{"formula": "NiAs-type TiSb", "sg": "P6_3/mmc, No. 194", "xc": "DFT (r2SCAN)", "calculated band gap [eV]": 0.0}
{"formula": "Ho2FeAl3", "sg": "R-3m", "xc": "r2SCAN+rVV10", "energy of formation [eV/atom]": -0.4}
{"formula": "As1 Pd1 Se1", "sg": "P2_13, No. 198", "xc": "DFT (r2SCAN)", "resistivity at 300 K of a square wire 8 nm wide in r2SCAN, with any correction for spin-orbit coupling [μΩ cm]": 63.1, "Drude lifetime of the electrons at 300 K [fs]": 9.92, "phonon-limited resistivity at 77 K by Ziman's formula in r2SCAN, with any correction for spin-orbit coupling [μΩ cm]": 6.02, "plasma energy in r2SCAN [eV]": 3.60, "rise of the phonon-limited resistivity with temperature at 300 K in r2SCAN, with any correction for spin-orbit coupling [% per K]": 0.361, "ratio of the highest to the lowest resistivity by direction in r2SCAN, with any correction for spin-orbit coupling": 1.00}
{"formula": "HoTiFe8Co3", "sg": "Imm2", "xc": "DFT (r2SCAN)", "bulk modulus [GPa]": 153}
{"formula": "Li3 Nb1 S4", "sg": "P-43m, No. 215", "xc": "hybrid DFT (HSE06)", "volume [Å³/atom]": 28}
{"formula": "palmierite-type Ba3Nb2O8", "xc": "DFT (r2SCAN)", "shear modulus [GPa]": 27, "Young's modulus [GPa]": 73}
{"formula": "B2 HfCo", "case": "(210) facet", "xc": "DFT (r2SCAN)", "surface energy [J/m2]": 2.5}
{"formula": "Hf1 N1 Ta1", "sg": "P4/nmm, No. 129", "case": "(001) facet", "xc": "DFT (PBEsol)", "work function [eV]": 3.1}
{"formula": "Ir1 Zr1", "sg": "Cmcm, No. 63", "xc": "r2SCAN, from the optical spectrum", "plasma energy of the free electrons [eV]": 4.27}
{"formula": "Ga1 O6 Sc3", "sg": "R-3, No. 148", "xc": "DFT (r2SCAN)", "energy of formation [eV/atom]": -3.4}
{"formula": "C15 CaNi2", "xc": "DFT (r2SCAN)", "volume [Å³/atom]": 15}
{"formula": "Al1 Ca1 Rh1", "sg": "Pnma, No. 62", "xc": "DFT (r2SCAN)", "shear modulus [GPa]": 29, "Young's modulus [GPa]": 78}